Calculated properties

## ordered Hf0.5Zr0.5O2 (Pc, No. 7), complex formed by silicon at the hafnium position and silicon at the hafnium position, polar orthorhombic phase, Hf and Zr in alternate (001) planes, charge +1, spin 1/2, about C1 symmetry, nucleus: O with 1 Si at 1.81 Å and 2 Zr at 2.33 to 2.66 Å, with the most spin
HSE06 results
remark: a lower, rearranged state exists
¹⁷O principal hyperfine coupling constant (smallest in magnitude): 63.0 MHz
intermediate-magnitude principal value of the ¹⁷O hyperfine tensor: 63.3 MHz
¹⁷O principal hyperfine coupling constant (largest in magnitude): -278 MHz
core-polarization contribution to the ¹⁷O isotropic hyperfine coupling constant: 98.2 MHz

## monoclinic hafnium dioxide, beryllium at the hafnium position, charge -1, spin 1/2, about C1 symmetry, nucleus: O with 3 Hf at 2.11 to 2.24 Å and 1 O at 2.19 Å, with the most spin
HSE06 results
remark: this charge is never the stable one
¹⁷O principal hyperfine coupling constant (smallest in magnitude): 65.4 MHz
intermediate-magnitude principal value of the ¹⁷O hyperfine tensor: 65.7 MHz
¹⁷O principal hyperfine coupling constant (largest in magnitude): -247 MHz
core-polarization contribution to the ¹⁷O isotropic hyperfine coupling constant: 89.5 MHz

## β-gallia, palladium at the gallium position, charge -1, spin 1, on the Ga site with 6 O at a mean 2.00 Å, about Cs symmetry, nucleus: O with 3 Ga at 1.84 to 2.03 Å and 1 Pd at 2.17 Å, 2.17 Å from the atom with the most spin, mean of 3 alike
HSE06 results
¹⁷O principal hyperfine coupling constant (smallest in magnitude): -24.3 MHz
intermediate-magnitude principal value of the ¹⁷O hyperfine tensor: -24.4 MHz
¹⁷O principal hyperfine coupling constant (largest in magnitude): -47.0 MHz
core-polarization contribution to the ¹⁷O isotropic hyperfine coupling constant: 5.62 MHz

## rutile titania, osmium at the titanium position, charge -1, spin 1/2, about C2h symmetry, nucleus: O with 2 Ti at 1.87 to 1.93 Å and 1 Os at 2.06 Å, 2.06 Å from the atom with the most spin, mean of 2 alike
HSE06 results
¹⁷O principal hyperfine coupling constant (smallest in magnitude): -0.35 MHz
intermediate-magnitude principal value of the ¹⁷O hyperfine tensor: 0.83 MHz
¹⁷O principal hyperfine coupling constant (largest in magnitude): -1.47 MHz
core-polarization contribution to the ¹⁷O isotropic hyperfine coupling constant: 0.19 MHz